NH$_{4}$Zr$_{2}$(PO$_{4}$)$_{3}$ (R3c) was studied in r2SCAN shifted to the HSE06 gap, where its real part of the refractive index at 589 nm with the electric field perpendicular to c equals 1.67 and its c-axis refractive index at 589 nm equals 1.69.
SbKrF$_{7}$ (P2$_{1}$/c) was studied in r2SCAN+rVV10, where its computed direct band gap equals 3.25 eV and its computed E$_{g}$^SOC equals 3.26 eV.
Bi2MgTe4 (R-3m) was studied in r2SCAN+SOC, where its valence-band spin-splitting energy equals 0.00 meV, its coefficient α of the SOC-induced valence-band spin splitting equals 0.00 eV Å, its spin-splitting energy ΔE (CB) equals 0.00 meV and its k-linear conduction-band spin-splitting coefficient equals 0.00 eV Å.
Ba2Ir2In (C2/c) was studied in r²SCAN (remark: metallic, and in good metals electrons carry most of the heat), where its Pugh's ratio B/G equals 2.39, its speed of sound (longitudinal) equals 3.17 km/s, its v$_{t}$ equals 1.65 km/s, its mean sound velocity v$_{m}$ equals 1.84 km/s, its Debye temperature (Θ$_{D}$) equals 182 K and its minimum lattice thermal conductivity equals 0.40 W/(m·K).
Within r²SCAN, YAsO (Imm2) is found to have a nearest-neighbour Y–O distance of 2.25 Å and a d$_{NN}$(As–As) of 2.57 Å.
Within r2SCAN+rVV10, Ca(OH)I·4H2O (P-1) is found to have a DOS effective mass m*$_{DOS}$ (holes) of 6.1 mₑ, a hole effective density of states (Nv) at 300 K of 3.8e+20 cm^-3 and an energy spacing of the two uppermost valence bands of 0.58 eV.
Within r2SCAN shifted to the HSE06 gap, PmTb2HoN4 (P2/m) (remark: 4f levels left out) is found to have a computed absorption onset energy minus bandgap of 0.15 eV, a direct absorption onset at α = 10 μm⁻¹ of 1.13 eV, an α at 589 nm (direct transitions only) of 22 per μm and a η$_{max}$ of an ideal 0.5 μm thick solar cell (direct transitions only) of 22.8 %.
Co$_{8}$Rh$_{2}$Pt (C2/m) was studied in r²SCAN, where its plasma energy ħω_p equals 5.26 eV, its root-mean-square Fermi velocity equals 4.04 ×10⁵ m/s, its interconnect figure of merit ρλ equals 9.07 ×10⁻¹⁶ Ω m², its plasma frequency along the direction where it is lowest equals 5.08 eV, its highest plasma frequency ω$_{p}$ in any direction equals 5.50 eV and its resistivity–mean free path product along the best axis equals 8.28 ×10⁻¹⁶ Ω m².
K$_{2}$MgAu$_{4}$S$_{4}$ (Ibam) was studied in r²SCAN, where its electric field gradient V$_{zz}$ at K equals 0.70 ×10²¹ V/m², its EFG asymmetry (K) equals 0.55, its K NQCC (absolute value) equals 1.02 MHz, its highest K NQR frequency equals 0.533 MHz, its electric field gradient V$_{zz}$ at Mg equals -1.26 ×10²¹ V/m² and its EFG asymmetry (Mg) equals 0.92.
NiAuF (Cmc21) was studied in r²SCAN, where its largest on-site spin moment (sphere-integrated) equals 1.39 Bohr magnetons, its mean spin-splitting energy over the uppermost 1 eV of the occupied bands equals 0.030 eV, its mean spin-splitting energy over the first 1 eV of the unoccupied bands equals 0.066 eV, its max. current spin polarization P$_{max}$ equals 24 % and its energy difference E$_{non}$-AM − E$_{AM}$ between the most stable non-altermagnetic and altermagnetic orders equals 16 meV per magnetic atom.
Within r2SCAN+rVV10, Au$_{2}$GeTe$_{2}$ (P2$_{1}$/c) is found to have an effective mass of holes at an angle of 2° to [101] of 0.17 mₑ, an effective mass of holes at an angle of 10° to [10$\bar{1}$] of 1.1 mₑ and a hole effective mass along b of 1.1 mₑ.
Within r²SCAN, Zr$_{3}$Mn$_{6}$P$_{5}$ (Pmmn) is found to have a nearest-neighbour Mn–P distance of 2.25 Å and a nearest-neighbour Zr–P distance of 2.71 Å.